Simulation summary

With SevenNet-0 (machine-learned potential), we obtain for ZnIrNb₂ (space group P4/mmm) (remark: doubtful: it relaxed to a cell whose proportions differ from the given one's by over 8%) a single-crystal elastic constant C44 of 52.13 GPa, a VRH Poisson's ratio of 0.430, an aggregate compressional wave velocity V_P of 4.100 km/s, an aggregate shear-wave velocity V_S of 1.433 km/s and a Debye temperature from elastic wave velocities of 190.5 K.
With PET-OMAD-S (machine-learned potential), we obtain for ordered Sr₀.₈Ba₀.₂S (space group I4/mmm) a single-crystal elastic constant C44 of 21.76 GPa, a VRH Poisson's ratio of 0.248, an aggregate compressional wave velocity V_P of 4.796 km/s, an aggregate shear-wave velocity V_S of 2.778 km/s and a Debye temperature from elastic wave velocities of 303.1 K.
With PET-OMat-S (machine-learned potential), we obtain for NbCu (space group P4/mmm) a single-crystal elastic constant C44 of 80.36 GPa, a VRH Poisson's ratio of 0.365, an aggregate compressional wave velocity V_P of 4.740 km/s, an aggregate shear-wave velocity V_S of 2.184 km/s and a Debye temperature from elastic wave velocities of 295.9 K.
Calculations on BiK₂F₆ (space group P3̄m1) with PBEsol yield a single-crystal elastic constant C44 of 10.33 GPa, a maximum phonon frequency at Γ (simulation cell) of 469.4 cm⁻¹, a VRH Poisson's ratio of 0.308, an aggregate compressional wave velocity V_P of 2.981 km/s, an aggregate shear-wave velocity V_S of 1.569 km/s and a Debye temperature from elastic wave velocities of 204.7 K.